Computed values

Co-Pd compound Co5Pd (P-3m1), at 5 GPa by DFT-r2SCAN -> cell parameter a 2.532 Å, c 12.28 Å, density 9.770 g/cm³, mean NN distance 2.458 Å, d_min(Co–first shell) 2.436 Å, longest Co bond length in the first coordination shell 2.637 Å
TaMn3S8 (R-3m) by rVV10 -> near-Fermi-level density of states (DOS, window half-width ≈ 0.4 eV) 0.400 states/eV per atom, spin polarisation in the vicinity of the Fermi level -61.08 %, G_VRH 20.15 GPa, Hill Young's modulus EH 52.00 GPa, elastic constant C11 129.4 GPa, elastic constant C12 28.63 GPa